First-principles data

Calculations on a shorted capacitor of tetragonal (P4mm) PbZr0.5Ti0.5O3 (001) between Rh-ended RhAl(001) electrodes (17 cation planes thick, ending in (Zr,Ti)O2, ordered alloy, CsCl-type RhAl strained to fit the film, abrupt single-domain model, at the interface that the polarization points away from) with r2SCAN+rVV10 (remark: not checked against measurements; the electrode is strained by up to 5.2%) yield an area-normalised count of contacts from film titanium to electrode rhodium of 12.6 per nm², a shortest Ti(film)–Rh(electrode) distance of 3.14 Å and a mean contact distance between the film's titanium and the electrode's rhodium atoms of 3.14 Å.